ThHo$_{8}$ in I4/mmm by isotropic Eliashberg theory in r²SCAN -> T$_{c}$ obtained from the isotropic Eliashberg equations with the r²SCAN functional 4.4 K
RbZnInAs2 in Pnma, wavelength: 940, thickness: 600, diameter: 5, bias: 1.2, gap: HSE06, bands: hse06 by HSE06, with r²SCAN's spin-orbit correction -> theoretical bandgap of the photodiode absorber 0.78 eV
MgAg$_{2}$GeS$_{4}$ in I-42m by r2SCAN meta-GGA -> formation enthalpy -0.63 eV per atom
AlMg$_{2}$Y$_{2}$LiB$_{12}$ in Pmc2$_{1}$ by r2SCAN meta-GGA -> D$_{calc}$ 3.63 g cm⁻³, energy above the convex hull of competing phases 26 meV per atom, cohesive energy (E$_{coh}$) 5.49 eV per atom, total DOS at the Fermi energy 0.14 per eV per atom
Hf$_{3}$ScS$_{6}$ in C2/m, (131) surface plane by r²SCAN+rVV10 -> vacuum work function 3.83 eV
Sn$_{4}$Ac$_{8}$O$_{3}$ in Pmm2 by r2SCAN meta-GGA -> rigidity modulus 32 GPa, Young's modulus (Y) 81 GPa
Cu3NiO6 in Cmmm by r²SCAN+DMFT at 600 K with no U on the anions -> ∫σ$_{DMFT}$(ω)dω/∫σ$_{band}$(ω)dω for ħω below 0.5 eV 91 %, visible light transmittance of a 10 nm metal film (DMFT) 36 %, DMFT solar absorptance of a flat surface 44 %, optical absorption coefficient α at λ = 5000 nm (DMFT) 31.9 per μm, DMFT reflectance at 5000 nm 89 %, theoretical paramagnetic-state gap in the dynamical mean-field theory calculation of optical properties 0.0 eV
Hf$_{2}$As$_{3}$ in P4/nmm by r²SCAN+rVV10 -> formation enthalpy -0.95 eV per atom